Simulation summary

Formula; Space group; System; Method; Result
La₃Pt₂NiIn₃; P6̄2m; -; v2-sregTM; density of states within about 0.4 eV of the Fermi level 0.695 states/eV per atom
SrIrZnSn; R3m; -; DFT-PBEsol; density of states within about 0.4 eV of the Fermi level 0.452 states/eV per atom
WMoSn; I4/mmm; Mn_Mo, 1 in every 10 substituted; WC; density of states within about 0.4 eV of the Fermi level 0.436 states/eV per atom
Ag₉In₂Bi; P4/mmm; neutral V_Ag (site 2 of 4), simulation box of 24 atoms; DFT (r2SCAN); density of states within about 0.4 eV of the Fermi level 0.297 states/eV per atom
NbRhCoGa; I4̄m2; neutral V_Ga, simulation box of 32 atoms; hybrid DFT (HSE06); density of states within about 0.4 eV of the Fermi level 0.293 states/eV per atom
TiNbAlN; P6̄m2; neutral Nb_Al (next to 6 Al and 6 Ti), simulation box of 32 atoms; DFT (LDA); density of states within about 0.4 eV of the Fermi level 0.512 states/eV per atom
TiAl3-type Pd₃In; -; Cu_In, 1 in every 8 substituted; r2SCAN+rVV10; density of states within about 0.4 eV of the Fermi level 0.654 states/eV per atom
MgNiH₃; Pm3̄m; -; mBEEF; density of states within about 0.4 eV of the Fermi level 0.121 states/eV per atom
Hf3ZrCN3; Pm-3m; As substituting for N, 1 in 12; MS-B86bl; density of states within about 0.4 eV of the Fermi level 0.286 states/eV per atom
BaPd₆Sb₄; P6̄m2; Ge_Sb (9-fold site), 1 in every 12 substituted; r2SCAN-L; density of states within about 0.4 eV of the Fermi level 0.503 states/eV per atom
Fe3CoPd2Ni6; Pm; Ga substituting for Fe (next to 9 Ni and 3 Pd), 1 in 6; DFT (LDA); "density of states within about 0.4 eV of the Fermi level 0.944 states/eV per atom; spin polarisation near the Fermi level -47.59 %; net spin moment of the cell 24.66 μB; largest spin moment on one atom 2.807 μB"
Sb₂AsTeS; C2/m; -; PBEsol+D3(BJ); density of states within about 0.4 eV of the Fermi level 0.101 states/eV per atom
Mg₈Ga; I4/mmm; -; DFT-PBEsol; density of states within about 0.4 eV of the Fermi level 0.405 states/eV per atom
Hf₂GaBi₃; P4̄m2; neutral Oᵢ, simulation box of 24 atoms; DFT (r2SCAN); density of states within about 0.4 eV of the Fermi level 0.419 states/eV per atom
SrNiGa₃; I4mm; neutral Bᵢ, simulation box of 25 atoms; DFT (r2SCAN); density of states within about 0.4 eV of the Fermi level 0.405 states/eV per atom
ordered Mn₅Ge₁.₅Si₁.₅; P6̄2m; neutral Nᵢ, simulation box of 32 atoms; DFT-PBEsol; "density of states within about 0.4 eV of the Fermi level 0.856 states/eV per atom; spin polarisation near the Fermi level 1.45 %; net spin moment of the cell 43.42 μB; largest spin moment on one atom 2.698 μB"